FePd2Zn, (110) thin film, thickness of about 8 Å, with substitution of the outermost Zn by Ag by HSE06 (remark: doubtful) => spin polarization P close to the Fermi level -23.33 %
MgCe2Cu2 in P4/mbm, calcium substituting for magnesium, 1-in-6 replacement by PBEsol => spin polarization P close to the Fermi level 12.98 %, largest local magnetic moment (spin contribution) 0.149 μ_B
TiBr2I in Ama2 by rVV10 (remark: doubtful) => spin polarization P close to the Fermi level 22.78 %
Co3Ni4Al7 in Pm, neutral cobalt antisite on the nickel site (site 1 of 4), supercell of 28 atoms by MS-B86bl => spin polarization P close to the Fermi level 12.01 %, total spin magnetic moment of the cell 5.637 μ_B, largest local magnetic moment (spin contribution) 0.924 μ_B